Calculated properties

When Hg7Ag16EuGe8Te16Se16 (P2) is calculated with r²SCAN+rVV10, the formation enthalpy is -0.20 eV/atom.
We ran r²SCAN on calcium zirconium oxide (Ca2ZrO2) (P4/nmm) and found that its formation enthalpy is -2.46 eV/atom.
When Ti2Sc14Mg7Te28Se4 (Cm) is calculated with r²SCAN+rVV10, the formation enthalpy is -1.29 eV/atom.
We ran r²SCAN on Ca2Cu2Ga (Immm) and found that its formation enthalpy is -0.30 eV/atom.
When the Co-Nb-Al compound Co2NbAl (P6_3/mmc) is calculated with r²SCAN, the formation enthalpy is -0.30 eV/atom.
When ZnNdPO (P4/nmm) is calculated with r²SCAN, the formation enthalpy is -2.00 eV/atom.
We ran r²SCAN on the Co-V-Al compound Co2VAl (Fm-3m) and found that its formation enthalpy is -0.44 eV/atom.
We ran r²SCAN on the Mn-Co-Ru-Sn compound MnCoRuSn (F-43m) and found that its formation enthalpy is -0.14 eV/atom.
When calcium osmium oxide (Ca2OsO6) (P4_2/mnm) is calculated with r²SCAN, the formation enthalpy is -2.06 eV/atom.
We ran r²SCAN+rVV10 on GdBi17As6Te18 (P1) and found that its formation enthalpy is -0.21 eV/atom.
When potassium magnesium mercury iodide (K24Mg3HgI32) (Pm-3m) is calculated with r²SCAN+rVV10, the formation enthalpy is -1.53 eV/atom.
We ran r²SCAN+rVV10 on lanthanum silver aluminum sulfide (LaAg2AlS4) (I222) and found that its formation enthalpy is -1.23 eV/atom.
When LiGeSe2 (C2/m) is calculated with r²SCAN, the formation enthalpy is -0.70 eV/atom.
We ran GGA-PBEsol on the Pd-Ga-Sn compound PdGaSn (F-43m) and found that its formation enthalpy is -0.43 eV/atom.
When the Ti-Fe-In compound Ti6Fe5In2 (R-3m) is calculated with r²SCAN, the formation enthalpy is -0.12 eV/atom.
We ran r²SCAN on CsNb4O10 (C2/m) and found that its formation enthalpy is -2.80 eV/atom.